DFT results

According to HSE06 on r²SCAN geometries, an In atom (bonded to 5 O; 2.90 Å from the defect) at interstitial H (charge -1; as a hydroxyl; nearest metals Ga at 2.3 Å, Zn at 2.4 Å, Zn at 2.7 Å, Ga at 2.8 Å and In at 2.9 Å) in low-density a-InGaZnO4 model with ρ = 5.53 g·cm⁻³ (remark: such values missed their lab check, which had only other elements; a learned potential made the glass; metals trap two of the electrons, and in HSE06 such forms are almost never as stable as charge +1) has a nuclear quadrupole interaction constant C_Q(¹¹⁵In) of -67 MHz.